PBEsol run on diffusion of the Al vacancy along the Σ7 (321)[-111] symmetric tilt grain boundary in CsCl-type NiAl (remark: not checked against measurements) finished: segregation energy from the same defect in bulk NiAl (negative if bound) = -0.48 eV
RPBE run on diffusion of the Ni vacancy along the coincidence interface of NiAl(110) with bcc Ta(110), matched at 2:3 surface cells, rotated by 0°, Ta strained by 0.1% and 0.1% (remark: the same calculation in r2SCAN missed its lab check; an idealized interface) finished: segregation energy from the same defect in bulk NiAl (negative if bound) = 0.02 eV
PBEsol run on diffusion of the Ni self-interstitial along the metastable form of the coincidence interface of NiAl(110) with N-terminated wurtzite AlN(000-1), matched at 8:11 surface cells, rotated by 12.4°, AlN strained by 3.7% and -2.7% (remark: the same calculation in r2SCAN missed its lab check; an idealized interface; the defect's lowest form includes an antisite, and might come apart; the clean interface may be only metastable) finished: segregation energy from the same defect in bulk NiAl (negative if bound) = -3.80 eV